Calculated properties

PBEsol ΔSCF on r²SCAN+rVV10 geometries gives a C atom (bonded to 3 H and C; 2.8 Å above the adsorbate-free surface's top heavy atom) of intact adsorbed dicobalt hexacarbonyl tert-butylacetylene on bare Cu(111) (coverage 0.67 per nm²) (remark: its lab check passed, but had no case like this; partly dissociated, with a bond stretched by over 18%) a C 1s binding energy (referenced to the Fermi level, calibrated to one measured line) of 283.88 eV.

HSE06-D3(BJ)//r²SCAN+rVV10 gives the reaction N-SiHCl2* + NH2 → N-SiHCl(NH2)* + Cl (ligand's substitution by a radical; following N-H* + SiHCl3 → N-SiHCl2* + HCl; the grafted Si is bonded to one NH of the surface) on β-Si3N4(0001) with 6.0 surface NH2 and 6.0 surface NH species per square nanometre (1.50 nm² supercell) (remark: not checked against measurements; a barrierless path may exist; a higher saddle may lie on the way; a lower path may exist; its electronic state is in doubt) a reverse barrier height with respect to the products in their adsorbed state of 0.66 eV and an energetic span δE, max(Ej − Ei) with state j after state i, desorption included of 0.65 eV.

r2SCAN predicts that zinc interstitial in amorphous Cu50Zr50 (starting positions at the largest voids, after relaxation, mean over sites) (remark: a learned potential made the glass) has a Bader charge of Zn at its equilibrium site of -0.95 e, a QTAIM atomic volume of Zn at the equilibrium position of 18.6 Å3, a magnetic moment of Zn at rest of 0 μ_B and a distance from Zn to its nearest neighbor at rest of 2.46 angstrom.

LAK on r²SCAN geometries gives a Ga atom (bonded to 4 O; 3.66 Å from the defect) at an O vacancy (charge 0; the missing O was bonded to 2 Ga and 1 Zn; nearest metals Ga at 1.4 Å, Ga at 1.5 Å, Zn at 2.1 Å, Zn at 3.1 Å and Ga at 3.1 Å) in amorphous ternary oxide containing gallium and zinc in a mole ratio of 2 to 1 (remark: such values missed their lab check; a learned potential made the glass) a ⁷¹Ga NMR quadrupolar coupling parameter C_Q of -13.0 MHz.

HSE06 gives Hf_Si in the vicinity of the HfO2/Si(001) interface (d = 0.4 Å into a-HfO2 from the lower Si(001) interface (interface 2), site bonded to 2×O + 2×Si) (remark: one site in one model) a net spin magnetic moment in charge state 0 of 0.00 μ_B, a nearest-neighbour distance of the Hf atom (Hf–O), q = 0 of 1.846 angstrom and an IAO-based partial atomic charge on Hf at total charge 0 of 1.35 e.

r²SCAN+rVV10 predicts that a ferroelectric o-phase (Pca21) Hf0.5Zr0.5O2 (001) layer between two grounded Mo (110) contacts (8 cation planes thick, ordered alloy, bcc Mo strained to fit the film, abrupt single-domain model, polarization counted from cubic fluorite, with V in place of all the outermost cations and 1/2 O added for each outermost cation at its top interface, polarized toward the top interface, planes counted from the interface that the polarization points away from) (remark: not checked against measurements) has an out-of-plane polar offset Δz(cation–anion) at cation plane 8 of 0.22 angstrom.

r²SCAN+rVV10//rev-vdW-DF2 predicts that atomic H adsorbed on Al-terminated γ-TiAl(110) precovered with 21.2 F per nm² (1.37 nm² cell) (remark: the same calculation in rev-vdW-DF2 missed its lab check on clean surfaces; the surface itself rearranges; the layer rearranges into a lower form than its reference; an adsorbed state may be short-lived; may include a further rebuilding of the surface; the layer is metastable; the slab's lower magnetic state isn't used) has a formation energy with H2(g) as the reference state of -0.66 eV and a ΔE_ads relative to the clean surface (positive = weaker adsorption) of -0.02 eV.

r²SCAN on r²SCAN+rVV10 geometries predicts that a Te atom (in C5H14OSbSiTe; bonded to Si and Sb) of the adsorbed product of the step O-Sb(OEt)2* + Te(SiMe3)2 → O-Sb(OEt)(Te(SiMe3))* + SiMe3(OEt) (earlier: Sb(OEt)3 binds at O-H and loses OEt as EtOH) on α-cristobalite SiO2(101) slab with single (Q3) silanols at a coverage of 4.9 nm⁻² (coverage 0.61 × 10¹⁴ cm⁻²) (remark: the product may have lower forms; less sure, as electrons probably drifted into a level that the hole pulls down) has a q_Bader(Te) with the core hole (hole charge included) of -0.39 e and a gain in QTAIM electron population of the adsorbate due to the core hole (exaggerates the charge transfer) of 0.13.